We ran RPBE on rescaled rev-vdW-DF2 geometries on outward diffusion of H at the Mo(100) surface (the most weakly bound atom of an adsorbed layer of 10.1 H atoms/nm² (8 per cell), with the others left on the surface, from its most stable site up to 2.15 Å deep to that on the surface) (remark: not checked against measurements; the saddle leads to a state with another adatom moved) and found that its overall ΔE‡ (no ZPE correction) is 0.01 eV.
We ran RPBE//r²SCAN+rVV10 on the reaction O-H* + Zr(NMe2)4 → O-Zr(NMe2)3* + HNMe2 (first ligand exchange) on hydroxylated monoclinic HfO2(-111), with 2.3 terminal OH, 2.3 bridging OH and 2.3 H2O per nm² (1.31 nm² cell) (remark: r2SCAN+rVV10 missed its lab check on barriers; a barrierless path may exist; includes a rearrangement after desorption; other bonds change too) and found that its overall energy barrier including desorption (largest rise from any state to a later one) is 1.41 eV.
We ran rev-vdW-DF2 on N out-diffusion at the W(110) surface (the most weakly bound atom of an adsorbed layer of 10.5 N atoms/nm² (6 per cell), with the others left on the surface, from its most stable site up to 2.15 Å deep to that on the surface) (remark: not checked against measurements; the saddle leads to a state with another adatom moved) and found that its overall ΔE‡ (no ZPE correction) is 1.24 eV, its ZPE correction to Ea is -0.02 eV and its pre-exponential factor at 300 °C is 7.4e+12 s⁻¹.
When outward diffusion of N at the Co/Si-terminated CoSi(100) surface (the most weakly bound atom of an adsorbed layer of 5.1 N atoms/nm² (4 per cell), with the others left on the surface, from its most stable site up to 2.15 Å deep to that on the surface) is calculated with BEEF-vdW on rescaled rev-vdW-DF2 geometries (remark: not checked against measurements; magnetic, but relaxed without spin; the saddle leads to a state with a displaced host atom), the overall ΔE‡ (no ZPE correction) is 0.21 eV.
When inward hopping of N at the Rh (100) facet (the most weakly bound atom of an adsorbed layer of 5.2 N atoms/nm² (3 per cell), with the others left on the surface, from its most stable site on the surface to that up to 2.15 Å deep) is calculated with BEEF-vdW on rescaled rev-vdW-DF2 geometries (remark: not checked against measurements), the overall ΔE‡ (no ZPE correction) is 1.29 eV.
We ran rev-vdW-DF2 on inward migration of N at the Al3Ti(110) surface with Al termination (the most weakly bound atom of an adsorbed layer of 5.7 N atoms/nm² (4 per cell), with the others left on the surface, from its most stable site up to 2.15 Å deep to that 2.15 to 5 Å deep) (remark: not checked against measurements; a lower route may have been missed) and found that its overall ΔE‡ (no ZPE correction) is 1.08 eV, its ZPE correction to Ea is -0.03 eV and its pre-exponential factor at 300 °C is 7.8e+12 s⁻¹.
We ran r²SCAN+rVV10 on the reaction O-H* + Sn(hmds)2 → O-Sn(hmds)* + SiMe3(NHSiMe3) (first ligand exchange; hmds = bis(trimethylsilyl)amido) on hydroxylated rutile-SnO2(110) carrying 4.7 terminal OH nm⁻² and 4.7 bridging OH nm⁻² (1.29 nm² cell) (remark: this method missed its lab check on barriers; other bonds change too; sensitive to the slab's thickness; the path ends above the lowest product, and the step's own rise may be far lower) and found that its overall energy barrier including desorption (largest rise from any state to a later one) is 0.86 eV.
When the ligand transfer F* + Ga(NMe2)3 → NMe2* + GaF(NMe2)2, which hands NMe2 to a top Ga atom (originally bonded to 5 F) on GaF3(01-12) at its fivefold site (2.01 nm² cell) is calculated with r²SCAN+rVV10 (remark: this method missed its lab check on barriers; a higher saddle may lie on the way; a lower path may exist; other bonds change too; the saddle may be that of another motion), the overall barrier including desorption (largest rise from any state to a later one) is 3.17 eV.
When outward diffusive transport of oxygen at the stepped (10-15)-oriented Ru surface (the most weakly bound atom of an adsorbed layer of 4.9 O atoms/nm² (5 per cell), with the others left on the surface, from its most stable site up to 2.15 Å deep to that on the surface) is calculated with rev-vdW-DF2 (remark: not checked against measurements), the overall ΔE‡ (no ZPE correction) is 0.08 eV, the ZPE correction to Ea is -0.02 eV and the pre-exponential factor at 300 °C is 6.5e+12 s⁻¹.
We ran r²SCAN+rVV10 on rescaled rev-vdW-DF2 geometries on inward N transport at the tetragonal MoSi2(110) surface terminated by both Mo and Si (the most weakly bound atom of an adsorbed layer of 9.3 N atoms/nm² (5 per cell), with the others left on the surface, from its most stable site on the surface to that up to 2.15 Å deep) (remark: not checked against measurements; the layer reconstructs the surface, and other reconstructions may be lower; metastable, as a structure with another adatom moved lies lower; a whole plane shifted sideways, so it may depend on the slab's size) and found that its overall ΔE‡ (no ZPE correction) is 1.25 eV.
We ran rev-vdW-DF2 on inward diffusion of H at the Co/Si-terminated CoSi2(110) surface (the most weakly bound atom of an adsorbed layer of 9.9 H atoms/nm² (8 per cell), with the others left on the surface, from its most stable site on the surface to that up to 2.15 Å deep) (remark: not checked against measurements; metastable, as a structure with another adatom moved lies lower; the saddle leads to a state with another adatom moved) and found that its overall ΔE‡ (no ZPE correction) is 1.27 eV.
When the ligand transfer F* + Al(CH3)3 → CH3* + AlF(CH3)2, which hands CH3 to a top Al atom (originally bonded to 5 F) on α-AlF3 (11-20) surface (1.39 nm² cell) is calculated with rev-vdW-DF2//r²SCAN+rVV10 (remark: r2SCAN+rVV10 missed its lab check on barriers; a higher saddle may lie on the way; a more strongly bound state lies off this path), the overall barrier including desorption (largest rise from any state to a later one) is 1.56 eV.